Na$_2$TaNbO$_6$ in P4/mmm, no. 123 was studied in PBE, where its mass density equals 5.488 g/cm3, its ⟨d$_{NN}$⟩ equals 2.149 Å, its a-axis lattice constant equals 3.977 Å, its cell length c equals 7.954 Å and its ⟨d$_{NN}$⟩ (Na site, 12-fold coordination) equals 2.812 Å.